Computed values

formula	space group	system	method	remark	substitution energy [eV]
Rb2HgGeSe4	#82	substitutional Ra on the Rb site (Ra_Rb) (8-fold site), 1/8 substitution	MS0	-	-0.81
ordered Cd0.8Hg0.2S0.2Te0.8	#160	substitutional Br on the S site (Br_S), 1/4 substitution	SevenNet-l3i5 (machine-learned potential)	-	-0.40
Mo2Ga2C	#194	substitutional Ir on the Mo site (Ir_Mo), 1/16 substitution	MACE-MPA-0 (machine-learned potential)	-	0.87
MnNi2Al4	#166	substitutional Cu on the Ni site (Cu_Ni), 1/8 substitution	MACE-MPA-0 (machine-learned potential)	-	0.80
ordered Cd0.625Zn0.375S	#156	substitutional In on the Cd site (In_Cd) (site 2 of 5), 1/15 substitution	r²SCAN	-	1.12
Sc4As3Te	#194	substitutional Ni on the As site (Ni_As) (site 1 of 2), 1/18 substitution	GGA-PBEsol	-	3.53
B2 RuAl	Pm-3m	Co substituting for Ru, 1 in 16	r2SCAN+rVV10	-	0.39
MgSeO4	Pnma	H substituting for O (site 3 of 3), 1 in 32	LDA	doubtful: it includes the strain energy of another functional's geometry	3.00
Co2Ag2Cu3	#8	substitutional Au on the Ag site (Au_Ag) (next to 4 Ag, 5 Co and 3 Cu), 1/10 substitution	PET-OMat-S (machine-learned potential)	-	-0.43
RuNi3Si8	#69	substitutional As on the Si site (As_Si), 1/16 substitution	r²SCAN	-	0.85
CdSiP2 chalcopyrite	-	substitutional Ge on the Si site (Ge_Si), 1/8 substitution	r2SCAN-L	-	0.46
beta-Nb2C	-	substitutional Sn on the Nb site (Sn_Nb), 1/18 substitution	HSE	doubtful: it includes the strain energy of another functional's geometry	3.42